At the DFT-r2SCAN level, ThSiO4 [I41/amd] shows an ε(0) of 12.5.
At the DFT-r2SCAN level, Ga4 Hg1 P4 Se1 [#160] shows an ε(0) of 14.0.
At the r2SCAN+U and HSE06 level, Co1 N3 Sr3 [#176] shows an ε(0) of 13.8.
According to r2SCAN+U and HSE06, 6H-A Ba3NiSb2O9 has an ε(0) of 17.1. As measured, it has a static permittivity of 14 (ceramic, at 7.8 GHz).
According to DFT-r2SCAN, Ba2 N3 Ta1 [#15] has an ε(0) of 18.6.
At the r2SCAN+U and HSE06 level, Ni1 O3 Si1 [#15] shows an ε(0) of 6.8.
According to r2SCAN and r2SCAN+rVV10, BiScSe3 [P21/m] has an ε(0) of 30.9.
According to r2SCAN and HSE06, KNaEuTaO5 [P4/nmm] has an ε(0) of 12.2.